Computed values

triclinic Mn<sub>8</sub>CoNiO<sub>10</sub> (P1) | PBE+U | unit cell dimension a 3.420 angstrom | lattice constant b 3.424 angstrom | c-axis lattice parameter 26.80 angstrom
In3P2As (C222), +0.5% uniaxial strain along [010] | PET-MAD-S 1.6 (machine-learned potential) | volume per atom 26.6 Å^3/atom